Computed values

crystal & case & method & remark & isotropic ¹⁷O hyperfine coupling [MHz] & principal ¹⁷O hyperfine value (smallest in size) [MHz] & principal ¹⁷O hyperfine value (middle in size) [MHz] & principal ¹⁷O hyperfine value (largest in size) [MHz] \\
\hline
amorphous InGaZnO4 quenched at 270 K/ps & O atom (neighbours Zn at 1.92 Å (which has 3 O), Zn at 1.93 Å (4 O), Zn at 1.94 Å (5 O), Zn at 2.19 Å (5 O); 3.39 Å from the defect) at an O vacancy (charge +1; the missing O was bonded to 1 In, 1 Ga and 2 Zn; nearest metals Ga at 1.6 Å, Zn at 2.1 Å, In at 2.3 Å, Zn at 2.7 Å and Ga at 3.4 Å) & LAK on r2SCAN geometries & not checked against measurements; a learned potential made the glass; the structure isn't a minimum in HSE06; this form is never the stable one in HSE06 & -29.7 & -19.8 & -20.0 & -49.3 \\